DFT results

Na3SrCa2AsSb2 (No. 38)
functional: PET-OMat-S (machine-learned potential)
formation enthalpy: -0.81 eV/atom

Mo-Ag-Ni compound MoAgNi2 (No. 25)
functional: HSE06
remark: doubtful: it includes the strain energy of another functional's geometry
formation enthalpy: 0.43 eV/atom